Q: What does r²SCAN give for Mg6Pb2Ge in Immm?
A: The principal EFG component Vzz at the Pb site is -4.69 ×10²¹ V/m², the EFG asymmetry parameter η at the Pb site is 0.14, the principal EFG component Vzz at the Ge site is 2.53 ×10²¹ V/m², the EFG asymmetry parameter η at the Ge site is 0.11, the absolute value of eQV_zz/h at the germanium nucleus is 12.0 MHz and the max. NQR freq. (Ge) is 2.00 MHz.

Q: What does r²SCAN give for Y2Ni3Ru in R-3m?
A: The lightness (L*) is 81, the colour parameter a* is 1, the CIE b* is 2 and the metric chroma C*ab is 2.

Task: estimate the r²SCAN result for Fe3CoAl4 in P4/mmm.
Answer: R(450 nm) 46 %, R(550 nm) 51 %, R(633 nm) 54 % and R(650 nm) 54 %

Task: estimate the r2SCAN+rVV10 result for Ba6Si2HBr3 in C2/m.
Answer: me* (13° from [100]) 0.47 m_0, electron effective mass at 13° from the normal to the ab plane 0.49 m_0 and electron effective mass along the b axis 0.53 m_0